First-principles data

[ωB97X-D3(BJ)] reactant complex (RC) of the silylation AlCl3(g) + Si2Cl6(g) → Al(SiCl3)Cl2(g) + SiCl4(g), singlet: distance between the Si and Cl atoms that become bonded in the reaction = 3.52 angstrom, bond order (Mayer) of the Si–Cl bond formed on going from reactants to products = 0.04
[ωB97X-D3(BJ)] the reactant complex of the gas-phase ligand exchange RhCl3 + SiH2I2 → RhCl2I + SiH2ClI, singlet: distance between the Si and Cl atoms that become bonded in the reaction = 3.47 angstrom, bond order (Mayer) of the Si–Cl bond formed on going from reactants to products = 0.04
[B3LYP-D4/C-PCM] first transition state in the aqueous cleavage of the Si-Cl bond of Si(SiH3)3-Cl (a cluster model of silicon after a halogen's etch) by acid hydrolysis with H3O⁺, 4 further explicit waters, etchant at 1 mol/L, associative path; at this point: Si-O forms: Si–Cl_LG distance (LG: leaving group) = 2.250 angstrom, imag. freq. (abs. value) = 64 cm⁻¹, incipient Si–O bond length = 2.399 angstrom, entering group–reaction centre–leaving group angle = 177 degrees
[ωB97X-D3(BJ)] saddle point for the gas-phase RhCl3 + SiH2Cl2 → RhHCl2 + SiHCl3 ligand-exchange reaction, triplet path: d(Si–Cl) of the forming bond = 2.26 angstrom, Mayer bond order of the incipient Si···Cl bond = 0.72